Simulation summary

1. pre-reaction complex of the gas-phase protolysis GeH(OH)3 + H2O → Ge(OH)4 + H2, singlet: ωB97X-D3(BJ) S_rel (298 K, 1 bar, separated reactants as zero) -138.6 J/(mol K), q_Hirshfeld (first reactant fragment) -0.02 e
2. reactant complex of the gas-phase abstraction Pt(CH3)3Cp + O → Pt(CH2)(CH3)2Cp + OH, triplet: ωB97X-D3(BJ) S_rel (298 K, 1 bar, separated reactants as zero) -116.5 J/(mol K), length of the extra platinum-oxygen bond connecting the two reaction partners 2.79 Å, Pt–O Mayer BO (additional inter-reactant bond) 0.17, q_Hirshfeld (first reactant fragment) 0.08 e, integrated spin density on the atoms of reactant 1 0.25
3. reactant complex of the gas-phase ligand exchange Sb(N(CH3)2)3 + SiH2Cl2 → Sb(N(CH3)2)2Cl + SiH2ClN(CH3)2, singlet: ωB97X-D3(BJ) S_rel (298 K, 1 bar, separated reactants as zero) -194.5 J/(mol K), q_Hirshfeld (first reactant fragment) 0.26 e
4. gas-phase complex formed between TaI5 and (CH3)3CNH2 before protolysis releases HI and leaves Ta((CH3)3CNH)I4, singlet: ωB97X-D3(BJ) S_rel (298 K, 1 bar, separated reactants as zero) -187.9 J/(mol K), q_Hirshfeld (first reactant fragment) -0.18 e
5. post-reaction complex of the gas-phase protolysis NbH3Cl2 + H2 → NbH4Cl + HCl, singlet: ωB97X-D3(BJ) S_rel (298 K, 1 bar, separated reactants as zero) -101.0 J/(mol K), q_Hirshfeld (first reactant fragment) 0.00 e
6. intermediate in the gas-phase ligand-exchange reaction IrCl(CO)3 + Si2H6 → IrH(CO)3 + SiH3SiH2Cl, singlet, whose only reacting bonds are the old Ir-Cl and the new Ir-H: ωB97X-D3(BJ) S_rel (298 K, 1 bar, separated reactants as zero) -160.6 J/(mol K), length of the extra iridium-silicon bond connecting the two reaction partners 2.42 Å, Ir–Si Mayer BO (additional inter-reactant bond) 0.69, q_Hirshfeld (first reactant fragment) 0.14 e
7. reactant complex of the gas-phase abstraction Ru(cod)(CO)3 + H → Ru(cyclo[CH2CH2CHCHCH2CHCHCH])(CO)3 + H2, doublet; cod: 1,5-cyclooctadiene: ωB97X-D3(BJ) S_rel (298 K, 1 bar, separated reactants as zero) -76.1 J/(mol K), length of the extra ruthenium-hydrogen bond connecting the two reaction partners 1.64 Å, Ru–H Mayer BO (additional inter-reactant bond) 0.82, q_Hirshfeld (first reactant fragment) 0.11 e, integrated spin density on the atoms of reactant 1 1.00
8. RC for the gas-phase protolysis Hf(N(CH3)2)4 + CH3OH → Hf(N(CH3)2)3(CH3O) + HN(CH3)2, singlet: ωB97X-D3(BJ) S_rel (298 K, 1 bar, separated reactants as zero) -164.3 J/(mol K), q_Hirshfeld (first reactant fragment) -0.20 e
9. reactant-side complex on the gas-phase abstraction pathway from Al(C2H5)3 + H to Al(CH3CH)(C2H5)2 + H2, doublet: ωB97X-D3(BJ) S_rel (298 K, 1 bar, separated reactants as zero) -81.4 J/(mol K), length of the extra aluminum-hydrogen bond connecting the two reaction partners 1.60 Å, Al–H Mayer BO (additional inter-reactant bond) 0.96, q_Hirshfeld (first reactant fragment) 0.19 e, integrated spin density on the atoms of reactant 1 0.98
10. product complex of the gas-phase silylation MoH2(EtCp)2 + SiH4 → MoH2(EtCp)(SiH3) + EtCpH, singlet; EtCpH: 1-ethylcyclopentadiene: ωB97X-D3(BJ) S_rel (298 K, 1 bar, separated reactants as zero) -163.2 J/(mol K), length of the extra carbon-silicon bond connecting the two reaction partners 2.70 Å, C–Si Mayer BO (additional inter-reactant bond) 0.17, length of the extra hydrogen-silicon bond connecting the two reaction partners 1.98 Å, H–Si Mayer BO (additional inter-reactant bond) 0.22, q_Hirshfeld (first reactant fragment) 0.14 e
11. the reactant complex of the gas-phase abstraction Ga(C2H5)3 + Cl → Ga(CH3CH)(C2H5)2 + HCl, doublet: ωB97X-D3(BJ) S_rel (298 K, 1 bar, separated reactants as zero) -104.3 J/(mol K), length of the extra gallium-chlorine bond connecting the two reaction partners 2.20 Å, Ga–Cl Mayer BO (additional inter-reactant bond) 0.98, q_Hirshfeld (first reactant fragment) 0.29 e, integrated spin density on the atoms of reactant 1 0.97
12. the reactant complex of the gas-phase protolysis SiF2(OH)2 + H2O → SiF(OH)3 + HF, singlet: ωB97X-D3(BJ) S_rel (298 K, 1 bar, separated reactants as zero) -133.7 J/(mol K), q_Hirshfeld (first reactant fragment) -0.07 e
13. entrance-channel complex of the gas-phase ScBr3 + BCl3 → ScBr2Cl + BBrCl2 exchange reaction, singlet: ωB97X-D3(BJ) S_rel (298 K, 1 bar, separated reactants as zero) -147.2 J/(mol K), q_Hirshfeld (first reactant fragment) -0.26 e
14. pre-reaction complex of the gas-phase protolysis Ta(OH)3Br2 + H2O → Ta(OH)4Br + HBr, singlet: ωB97X-D3(BJ) S_rel (298 K, 1 bar, separated reactants as zero) -133.4 J/(mol K), q_Hirshfeld (first reactant fragment) -0.19 e
15. product adduct Hf(N(CH3)2)3I···HN(CH3)2 of the gas-phase protolysis of Hf(N(CH3)2)4 by HI, singlet: ωB97X-D3(BJ) S_rel (298 K, 1 bar, separated reactants as zero) -165.6 J/(mol K), q_Hirshfeld (first reactant fragment) 0.14 e
16. post-reaction complex of the gas-phase protolysis Rh(CH2CHCH2)3 + CH3SH → Rh(CH2CHCH2)2(CH3S) + CH3CHCH2, singlet: ωB97X-D3(BJ) S_rel (298 K, 1 bar, separated reactants as zero) -176.5 J/(mol K), q_Hirshfeld (first reactant fragment) 0.23 e
17. product complex of the gas-phase ligand exchange Co(Me-amd)2 + Al(CH3)3 → Co(Me-amd)(CH3) + Al(Me-amd)(CH3)2, quartet; Me-amd: N,N'-dimethylacetamidinate: ωB97X-D3(BJ) S_rel (298 K, 1 bar, separated reactants as zero) -209.8 J/(mol K), length of the extra nitrogen-aluminum bond connecting the two reaction partners 1.91 Å, N–Al Mayer BO (additional inter-reactant bond) 0.75, q_Hirshfeld (first reactant fragment) 0.33 e, integrated spin density on the atoms of reactant 1 2.87
18. ScBr3···SiF2 reactant complex on the gas-phase insertion pathway to Sc(SiBrF2)Br2, singlet: ωB97X-D3(BJ) S_rel (298 K, 1 bar, separated reactants as zero) -153.1 J/(mol K), length of the extra scandium-fluorine bond connecting the two reaction partners 2.05 Å, Sc–F Mayer BO (additional inter-reactant bond) 0.36, q_Hirshfeld (first reactant fragment) -0.01 e
19. post-reaction complex of the ligand exchange Ni(CH2CHCH2)2 + GeH4 → NiH(CH2CHCH2) + GeH3CH2CHCH2 in the gas phase, singlet: ωB97X-D3(BJ) S_rel (298 K, 1 bar, separated reactants as zero) -134.6 J/(mol K), length of the extra carbon-hydrogen bond connecting the two reaction partners 2.24 Å, C–H Mayer BO (additional inter-reactant bond) 0.15, q_Hirshfeld (first reactant fragment) 0.00 e
20. product complex of the gas-phase ligand exchange Rh(hfac)(CO)2 + Zn(C2H5)2 → Rh(C2H5)(CO)2 + Zn(C2H5)(hfac), singlet; hfac: hexafluoroacetylacetonate: ωB97X-D3(BJ) S_rel (298 K, 1 bar, separated reactants as zero) -184.7 J/(mol K), length of the extra rhodium-zinc bond connecting the two reaction partners 2.35 Å, Rh–Zn Mayer BO (additional inter-reactant bond) 0.52, length of the extra rhodium-carbon bond connecting the two reaction partners 2.18 Å, Rh–C Mayer BO (additional inter-reactant bond) 0.49, q_Hirshfeld (first reactant fragment) -0.18 e
21. gas-phase complex formed between ReF6 and (CH3)2NNH2 before protolysis releases HF and leaves Re(CH3N(CH3)NH)F5, doublet: ωB97X-D3(BJ) S_rel (298 K, 1 bar, separated reactants as zero) -189.5 J/(mol K), q_Hirshfeld (first reactant fragment) -0.33 e, integrated spin density on the atoms of reactant 1 1.01
22. pre-reaction complex of the gas-phase protolysis NbCl5 + CH3CH2OH → Nb(CH3CH2O)Cl4 + HCl, singlet: ωB97X-D3(BJ) S_rel (298 K, 1 bar, separated reactants as zero) -148.5 J/(mol K), q_Hirshfeld (first reactant fragment) -0.20 e
23. reactant complex of the gas-phase ligand exchange Ti(CH3)2Cp2 + AlCl3 → Ti(CH3)2CpCl + AlCpCl2, singlet: ωB97X-D3(BJ) S_rel (298 K, 1 bar, separated reactants as zero) -165.8 J/(mol K), length of the extra carbon-aluminum bond connecting the two reaction partners 2.11 Å, C–Al Mayer BO (additional inter-reactant bond) 0.62, length of the extra hydrogen-aluminum bond connecting the two reaction partners 2.12 Å, H–Al Mayer BO (additional inter-reactant bond) 0.13, q_Hirshfeld (first reactant fragment) 0.39 e
24. reactant complex of the gas-phase oxygen transfer CoCl2 + N2O → CoOCl2 + N2, quartet: ωB97X-D3(BJ) S_rel (298 K, 1 bar, separated reactants as zero) -110.6 J/(mol K), q_Hirshfeld (first reactant fragment) -0.15 e, integrated spin density on the atoms of reactant 1 2.96